DFT results

r²SCAN run on PdV2O6 (space group P2/m) finished: static dielectric constant κ = 7.5
r2SCAN+D4 run on Ga2PSCl (space group Pmn2_1, #31) finished: smallest separation ΔE_min to the next band for near-edge hole states = 0.32 eV, hole effective mass in the lightest direction = 0.16 m0, separation ΔE between the top valence band and the next lower band at the hole band edge = 0.50 eV, mean valence-band hole mass parallel to the layers = 0.26 m0, energy separation between the CBM and the opposite-spin conduction band edge = 0.00 eV, absolute VBM offset between spin channels = 0.00 eV
r²SCAN run on HfCsF5 (space group Amm2, #38) finished: net magnetization = 0.00 Bohr magnetons per atom
r²SCAN run on TlCN (space group R3m, #160) finished: net magnetization = 0.00 Bohr magnetons per atom
HSE run on TaRh2RbO6 (space group R-3, #148) finished: computed direct band gap = 3.72 eV
r²SCAN run on LiSb3O4I2 (space group P1, #1) finished: net magnetization = 0.00 Bohr magnetons per atom
GGA-PBEsol run on Sb2SeS2 (space group P2_1/m, #11) finished: optical dielectric constant = 16.39, min ω_opt(Γ) = 44 cm-1, top of the phonon spectrum at Γ with the LO–TO correction applied = 304 cm-1, mean polar phonon frequency = 66 cm-1
r2SCAN+rVV10 run on Mo3Ti2Si3 (space group I4/m, #87) finished: E_form = -0.64 eV atom⁻¹